HSE06 hybrid DFT gives the CrFeSb4(110) surface in P2/m (film thickness 8.3 Å) a net magnetization of 1.00 μB per atom.
BEEF-vdW predicts that Mo substituting for Ta in Tl3TaS4 in I-43m (1 in 4) has a net spin magnetic moment per cell of 0.998 μ_B and a maximum site-projected spin moment of 0.696 μ_B.
r2SCAN meta-GGA gives substitutional niobium on the magnesium site (Nb_Mg) in magnesium germanium arsenide in I-42d (1 of 10 replaced) a net spin magnetic moment per cell of 1 μ_B and a maximum site-projected spin moment of 0.620 μ_B.
r2SCAN meta-GGA gives C3Hf3N2Nb2 in I4/mmm a lattice parameter along the a axis of 3.200 Å, a cell length c of 22.80 Å, a ρ of 11.17 g/cm^3, a nearest-neighbor distance averaged over all atoms of 2.228 Å and a minimum nearest-neighbour distance of 2.183 Å.
r2SCAN meta-GGA gives Hf2InC in R3m an enthalpy of formation of -0.82 eV/atom.
HSEsol predicts that CrRhPtPd in P4mm has an electronic density of states near the Fermi level (within about 0.4 eV) of 0.512 states/eV per atom and a maximum site-projected spin moment of 2.970 μ_B.
r2SCAN+D3(BJ)-ATM+SOC gives the Ag9Cu(110) surface in P4/m (film thickness 18.0 Å) (remark: doubtful) an electronic density of states near the Fermi level (within about 0.2 eV) of 0.268 states/eV per atom.
HISS predicts that an isolated sheet of BrPoRh has a calculated maximum gap around the Fermi energy of 2.460 eV and a calculated HOMO-LUMO gap of 2.460 eV.
r2SCAN meta-GGA predicts that the CsCl-type cesium hydride(110) surface (film thickness 13.1 Å) has a γ_surf of 0.20 J/m².
DFT (PBEsol) predicts that the Ca2SnTe3(11-20) surface in P-3m1 (film thickness 11.1 Å) has a γ_surf of 0.58 J/m².
DFT-LDA gives the CdClO2Sb(110) surface in P21/m (film thickness 6.6 Å) an ionization potential (IP) of 6.71 eV.
r2SCAN meta-GGA predicts that the Ge6Ti2V(001) surface in C222 (film thickness 20.0 Å) has a γ_surf of 1.57 J/m².
HSE06 hybrid DFT gives the GaMnRh2(110) surface in Fm-3m (film thickness 4.2 Å) a calculated bandgap energy of 0.00 eV.
sX-LDA predicts that K2PdSSe in Cm has a calculated bandgap energy of 1.46 eV.
DFT (PBEsol) predicts that neutral gold on the rhodium site (Au_Rh) (site 1 of 2) in AuLa5Rh2 in Fmmm (simulation box of 32 atoms) has an electronic density of states near the Fermi level (within about 0.4 eV) of 1.103 states/eV per atom.
optB88-vdW gives the AuInTe2(100) surface in P21 (film thickness 6.8 Å) an ionization potential (IP) of 5.55 eV.